At the rev-vdW-DF2 level, the reaction Ru(cymene)(tmm)* + O* → Ru(tmm)* + cyclo[C(CH(CH3)2)CH(O)CHC(CH3)CHCH]* on Ru(0001) precovered with 7.5 O per nm² (1.59 nm² cell, cymene: p-cymene, tmm: trimethylenemethane) (remark: this method missed its lab check on clean surfaces' barriers; the clean surface's value is doubtful; only an estimate, as no saddle converged; the clean surface's cell may differ in width; it binds differently on the clean surface) shows a transition-state energy relative to that on the clean surface, both referenced to the gas phase of 1.06 eV.
At the HSE06 on r2SCAN+rVV10 geometries level, polar orthorhombic ZrO2 (space group Pca2_1) with 6.25% of the cations replaced by Sc and 3.12% of the anions replaced by H (zero pressure, one Zr30Sc2O62H2 SQS) (remark: not checked against measurements) shows a calculated band-gap energy (counting any defect levels) of 5.40 eV.